## Al₄Pd₅Ta (P4/mmm), (101) surface plane, d_slab = 11.6 Å
HSE12s results
D(E) averaged from about 0.2 eV below to about 0.2 eV above EF: 0.418 states/eV per atom

## Ba3Rh (Cmcm), (100) surface, 10.6 Å film
PBEsol results
D(E) averaged from about 0.2 eV below to about 0.2 eV above EF: 0.996 states/eV per atom

## Al₂Ag₂La (I4/mmm), (100) surface plane, d_slab = 4.5 Å
r2SCAN results
D(E) averaged from about 0.2 eV below to about 0.2 eV above EF: 0.874 states/eV per atom

## In₂AuPt₂La₃Mg (Amm2), (110) surface plane, d_slab = 8.0 Å
r²SCAN+SOC results
D(E) averaged from about 0.2 eV below to about 0.2 eV above EF: 0.713 states/eV per atom

## TiTaMn, (110) film, about 11 Å thick, with Hf for the outermost Mn
OFR2 results
D(E) averaged from about 0.2 eV below to about 0.2 eV above EF: 0.954 states/eV per atom

## PtTaSe₃Te (Cm), two-dimensional crystal, 2L
LDA results
D(E) averaged from about 0.2 eV below to about 0.2 eV above EF: 0.567 states/eV per atom

## AlZnZr₂ (Amm2), (010) surface plane, d_slab = 8.4 Å
r2SCAN results
D(E) averaged from about 0.2 eV below to about 0.2 eV above EF: 1.036 states/eV per atom

## CaAuAgIn (F-43m), (110) surface, 9.8 Å film
r2SCAN results
remark: doubtful
D(E) averaged from about 0.2 eV below to about 0.2 eV above EF: 0.490 states/eV per atom

## Mg3Ag3Zn2 (Immm), (100) surface, 6.7 Å film
r2SCAN results
D(E) averaged from about 0.2 eV below to about 0.2 eV above EF: 0.305 states/eV per atom

## In₃Rh₂La₂ (C2/m)
r²SCAN+SOC results
D(E) averaged from about 0.2 eV below to about 0.2 eV above EF: 0.621 states/eV per atom

## Al₂AuTi₃ (Cmmm), (010) surface plane, d_slab = 11.7 Å
r2SCAN results
D(E) averaged from about 0.2 eV below to about 0.2 eV above EF: 1.157 states/eV per atom

## B20 chromium monogermanide, (001) surface plane, d_slab = 7.1 Å
PBEsol results
remark: doubtful
D(E) averaged from about 0.2 eV below to about 0.2 eV above EF: 0.822 states/eV per atom
maximum atom-resolved spin moment: 1.524 μB

## CeMg (Pm3̄m)
PBEsol results
D(E) averaged from about 0.2 eV below to about 0.2 eV above EF: 5.450 states/eV per atom
average electron speed at the Fermi level: 0.606 10⁵ m/s

## tungsten digermanide (I4/mmm), (101) surface plane, d_slab = 15.3 Å
PBEsol results
D(E) averaged from about 0.2 eV below to about 0.2 eV above EF: 0.403 states/eV per atom

## V4W5 (I4/mmm)
PBEsol results
D(E) averaged from about 0.2 eV below to about 0.2 eV above EF: 0.713 states/eV per atom

## IrRuBaGe₂ (I4̄m2)
vdW-DF2 results
D(E) averaged from about 0.2 eV below to about 0.2 eV above EF: 0.409 states/eV per atom